First-principles data

* fluorinated wurtzite ZnO (10-10) surface with an F coverage of 11.9 nm⁻², ligand transfer F* + B(OCH3)3 → OCH3* + BF(OCH3)2, which hands OCH3 to a top Zn atom (originally bonded to 4 F and 1 O), A = 1.34 nm² per surface cell: r2SCAN+rVV10 (remark: this method missed its lab check on barriers; a higher saddle may lie on the way; a lower path may exist; the surface is metastable, as it has a lower form) activation energy E_a, referenced to the adsorbed state 0.85 eV, overall barrier including desorption (largest rise from any state to a later one) 1.34 eV
* aqueous reaction of H3PO4 with SiF3–N(SiH3)2 (a molecular model of silicon nitride) to cleave the Si–N linkage, 2 extra explicit H2O, [etchant] = 1 M, associative pathway: r2SCAN-D4/SMD//B3LYP-D4 (remark: this method missed its lab check; in ωB97M-V/SMD it lies below a neighboring minimum, so is no barrier from that side) ΔG‡(TS2, H transfer) measured from the separated reactants at 25 °C 12.7 kJ/mol
* zinc-blende GaAs, B on the Ga site complexed with an As monovacancy, M_tot = 1 μ_B at q = 0, M_tot = 0 μ_B at q = -1, metastable state at q = 0: HSE (remark: the same atoms are lower as another defect; a lower electronic state was found; the pair isn't bound at some charges; such values missed their lab check) relaxation energy in charge state 0, from the equilibrium geometry of charge state -1 0.36 eV, relaxation energy in charge state -1, from the equilibrium geometry of charge state 0 0.48 eV
* HfZrO4 in Pc, W on Hf's site next to a vacancy of Hf, polar orthorhombic phase, Hf and Zr in alternate (001) planes, charge -3, spin 1/2, about C1 symmetry, nucleus: W with 7 O at 1.82 to 2.32 Å, part of the defect and with the most spin: DD-PBE0 on HSE06 geometries atomic spin population (Voronoi partitioning) 0.731 electrons
* a-In–Ga–Zn–O with cation ratio In:Ga:Zn = 1:4:1, Ga atom (bonded to 5 O; 2.45 Å from the defect) at an O vacancy holding two H (charge +2; as one H on metal and a hydroxyl; the missing O was bonded to 1 In, 1 Ga and 2 Zn; nearest metals Zn at 1.9 Å, Zn at 2.0 Å, Ga at 2.2 Å, In at 2.4 Å and Ga at 3.5 Å): LAK on r2SCAN geometries (remark: such values missed their lab check; a learned potential made the glass; the structure isn't a minimum in HSE06) ⁷¹Ga quadrupole coupling C_Q (eQV_zz/h) 19.9 MHz
* Si3H8(ads) → SiH3SiHSiH3(ads) + H(ads) on CoSi2(111) (Si termination, Cl precoverage 9.0 nm⁻²), lateral cell area: 1.12 nm²: r2SCAN+rVV10//rev-vdW-DF2 (remark: not checked against measurements; the surface itself rearranges; the layer rearranges into a higher form than its reference, and a lower one may exist; may include a further rebuilding of the surface) reaction energy relative to isolated adsorbed species, without coadsorbate interactions 0.64 eV
* aqueous-phase scission of the silicon–oxygen bond in SiF3-OSi(OH)3 (a molecular model for SiO2) by HF, etchant 1 mol dm⁻³, 1 additional explicit solvent water, associative mechanism: DLPNO-CCSD(T)/CBS//B3LYP-D4 plus ωB97M-V/SMD solvation (remark: this method missed its lab check; a structure keeps a stray imaginary mode) ΔG(separated reactants → adduct Int2) at 25 °C 31.3 kJ/mol
* amorphous gallium-zinc oxide (2:1 Ga:Zn), Ga atom (bonded to 4 O; 3.89 Å from the defect) at interstitial H (charge -1; as a hydroxyl; nearest metals Ga at 2.3 Å, Zn at 2.4 Å, Ga at 2.5 Å, Ga at 2.5 Å and Zn at 2.7 Å): r²SCAN (remark: not checked against measurements; a learned potential made the glass; metals trap two of the electrons; includes a lasting rearrangement of the glass; without the cell's charged background, about 0.2 eV higher per unit of positive charge; with the core hole its sign may differ) ΔE_B(Ga 1s, initial state) with respect to the pristine-film Ga average 0.35 eV, initial-state Ga 1s core-level binding energy shift relative to the same atom in the defect-free structure 0.27 eV
* wurtzite AlN in P63mc, hexagonal, Sr on the Al site, charge +1, spin 1, about Cs symmetry, nucleus: Al with 4 N at 1.85 to 1.94 Å, 1.94 Å from the atom with the most spin, mean of 2 alike: r2SCAN on HSE06 geometries (remark: the isotropic part lacks core polarization) ²⁷Al Fermi contact coupling A_iso -9.92 MHz, b(²⁷Al) = (A_∥ − A_iso)/2 0.29 MHz
* 4H-SiC(000-1), with one F on each top C atom, etch step (*Si)3CF + HF(g) → (*Si)2CHF + *SiF (HF breaking the C-Si back bond), 0.98 nm² cell: HSE06-D3(BJ)//r2SCAN+rVV10 (remark: on the hexagonally stacked one of this polytype's two terraces) computed initial thin-slab band gap including surface states 2.85 eV, E_HOMO − E_vac of the slab before reaction -8.43 eV, slab conduction band minimum (CBM) including surface states, relative to vacuum, before reaction -5.58 eV
* near-interface O dangling bond (one Si back-bond) for SiO2 on Si0.5Ge0.5(001) biaxially strained to the Si lattice constant, 5.3 Å into the amorphous SiO2 from interface 1, total charge 0, reaction: O-H + H′2 → O-H′ + HH′: r2SCAN + transition-state theory with a kT/h prefactor (remark: one path at one site in one model; the products have a lower arrangement; the same calculation in HSE06 missed its lab check) log10 of the reverse-reaction rate per second with zero-point vibrational energy correction, 125 °C -22.2, log10 of the reverse-reaction rate per second with zero-point vibrational energy correction, 400 °C -7.6
* a-Si3N4 with 4.3 NH2/nm² and 4.3 NH/nm², etch step (*N)SiF3 + HF(g) → *NH + SiF4(g) (HF breaking the last Si-N back bond; once the site has reacted with 2 HF), at the Si atom initially coordinated to three F at 1.58, 1.58 and 1.58 Å and one N at 1.67 Å, breaking the 1.67 Å bond, 1.16 nm² supercell: r2SCAN+rVV10 (remark: its edge-sharing tetrahedra may be unusually reactive; one patch of a glass that a learned potential made; one site of one small amorphous model; the surface is metastable, as it has a lower form) length of the newly formed N–H bond in the product 1.01 Å
* the gas-phase oxidative addition Ir(Me-amd)(CO)2 + CH3OH → IrH(Me-amd)(CH3O)(CO)2, Me-amd: N,N'-dimethylacetamidinate: ωB97X-D3(BJ) (remark: a species has a lower, rearranged form) q(Ir) (Hirshfeld, product) 0.26 e
* α-cristobalite SiO2(101) with a single-silanol density of 4.9 nm⁻², band of the bend of OH bonded to Si (mixed with the Si-O stretch of OH bonded to Si; motion of the slab's own bonds; the lower in wavenumber of 2 such; one mode per cell) at the reacting site before the step O-SiMe3* + HfCl4 → O-HfCl3* + SiMe3Cl (earlier: SiMe3(NMe2) binds at O-H and loses NMe2 as HNMe2), A_cell = 1.6 nm²: GGA-PBEsol (remark: not checked against measurements) IR band intensity per simulation cell (electric field along the surface normal) 6.7 km/mol
* β-Ga2O3 in C2/m, monoclinic, S on the O site complexed with S on the O site, charge +2, on the O site with 3 Ga at 1.84 to 1.94 Å, atom: Ga with 3 O at 1.80 to 1.83 Å and 1 S at 2.27 Å, 2.3 Å from the defect: HSE06 ΔSCF on r2SCAN geometries (remark: such values missed their lab check, which had only other elements) Ga 2p core-level shift relative to the same site in the perfect crystal 0.98 eV, Ga 2p core-level shift with respect to the site-averaged pristine bulk value 1.02 eV
* NiCp(NO) adsorbed on Si-terminated NiSi2(111) precovered with 7.8 Cl per nm², lateral cell area: 1.15 nm²: optB88-vdW//rev-vdW-DF2 (remark: the same calculation in rev-vdW-DF2 missed its lab check on clean surfaces; an adsorbed state may be short-lived) adsorption energy, with more negative values meaning stronger binding -0.46 eV
* gas-phase dissociative ionization e⁻ + Sc(NHMe)3 → Sc(NHMe)2 + NHMe⁺ (rearranged) + 2 e⁻: r2SCAN-D4//ωB97X-D3(BJ) (remark: not checked against measurements) thermochemical onset at 0 K 10.00 eV
* amorphous indium-zinc oxide (5:1 In:Zn), O atom (bonded to 3 In and 1 Zn; 2.89 Å from the defect) at interstitial H (charge +1; as a hydroxyl; nearest metals Zn at 2.5 Å, Zn at 2.5 Å, In at 2.7 Å, In at 2.7 Å and In at 2.8 Å): r²SCAN (remark: such values missed their lab check; a learned potential made the glass) ¹⁷O C_Q -1.58 MHz, electric field gradient asymmetry parameter 0.60
* CO2* decomposition into CO* and O* on iridium (211) precovered with 7.3 CO nm⁻², lateral cell area: 1.09 nm²: harmonic transition-state theory on RPBE//rev-vdW-DF2 (remark: the layer rearranges into a higher form than its reference, and a lower one may exist; the layer has a lower arrangement that the search missed; the barrier may be too high, as the path starts above the reactants' lowest state; counts from the reactant's rearranged layer) log10(k_rev/s⁻¹) at 300 °C, per site at unit coverages -1.9
* zinc-blende GaP in F-43m, cubic, Si on the P site, charge 0, spin 1/2, about Cs symmetry, nucleus: P with 4 Ga at 2.35 to 2.38 Å, 3.84 Å from the atom with the most spin: DD-PBE0 on HSE06 geometries (remark: probably depends on the cell's size; sensitive to the k-mesh) atomic spin population (Voronoi partitioning) 0.026 electrons
* solution-phase equilibrium [Fe(C5H7O2)(H2O)4]⁺ ⇄ [Fe(C5H7O2)(OH)(H2O)3] + H⁺ (solvent: water), ligand, in any protonation state: acetylacetonate: r2SCAN-D4/SMD//B3LYP-D4 with 12 explicit outer waters (remark: the same calculation in ωB97M-V/SMD missed its lab check; the method's mean absolute error on like measurements is 2.6 log units) dissociation constant (pKa, 25 °C) 6.9
* MgO in Fm-3m, cubic, Ti on the Mg site, net magnetization 0 μB (q = +2), 1 μB (q = +1): r²SCAN (remark: such values missed their lab check) 0 K emission peak width (FWHM) for capture of a VBM hole by the +1 charge state 0.71 eV
* GaN in P63mc, hexagonal, periodically ordered alloy containing 1 Sc_Ga per 6 Ga lattice sites, B4 parent lattice, cell formula Ga5ScN6, cell symmetry P31m, total charge 0, shear plane (10-10), shear direction [-12-10], all other stresses zero: r²SCAN strain energy at 1.4% shear strain 0.6 meV per atom, strain energy at 3.5% shear strain 4.0 meV per atom, strain energy at 7% shear strain 15.8 meV per atom, strain energy at 10.5% shear strain 34.8 meV per atom, strain energy at 14% shear strain 60.4 meV per atom, strain energy at 17.5% shear strain 91.2 meV per atom
* PtAl2 in Fm-3m, Ca on Pt's site: r²SCAN Bader charge on Ca 1.33 e, local magnetic moment on Ca 0 μB, relaxation volume 12.2 Å^3, nearest Ca–Pt separation 2.97 Å, nearest Ca–Al separation 2.98 Å